First-principles data

Within HISS, the Ti-V-Ru compound TiV₂Ru (F4̄3m) (pressurized to 3 GPa) is found to have a DOS within ~0.2 eV of E_F of 0.947 states/eV per atom and an average Fermi velocity of 4.390 10⁵ m/s.
Al₃InPAs₃ (Cm) was studied in DFT-r2SCAN, where its DOS within ~0.4 eV of E_F equals 0.357 states/eV per atom, its Γ-point frequency of the computational cell's topmost phonon branch equals 281.9 1/cm and its excess enthalpy over a mechanical mixture of C2/m In₄PAs₃ and C2/m Al₄PAs₃ equals 21.02 meV/atom.
Hf3Ru2Pd (P4/mmm) was studied in SevenNet-l3i5 (machine-learned potential), where its formation energy from the elements equals -0.8 eV/atom.
cubic Laves phase TiCr₂ ((001) plane strained biaxially by -1.5%) was studied in DFT-PBEsol, where its computed band gap equals 0.0 eV.